DFT results

## Fe₇PtNi₆ (P4/mmm)
DFT (LDA) results
N(E) within ~0.4 eV of E_F: 1.022 states/eV per atom
spin polarization P close to the Fermi level: -9.56 %
largest local magnetic moment (spin contribution): 2.404 Bohr magnetons

## In2GeSTe2 (P3m1), neutral Te-on-S antisite, 24-atom cell
r2SCAN+SOC results
N(E) within ~0.4 eV of E_F: 0.326 states/eV per atom

## IrSn₂ (Fm3̄m), substitutional Li on the Sn site (Li_Sn), 1 in 16
DFT (LDA) results
remark: doubtful: it includes the strain energy of another functional's geometry
energy of substitution: 0.29 eV

## KNaCdSnS₄ (I4̄), (100)-oriented surface, 17.4 Å film
sX-LDA results
remark: doubtful: it includes the strain energy of another functional's geometry
specific surface energy: 0.40 J/m^2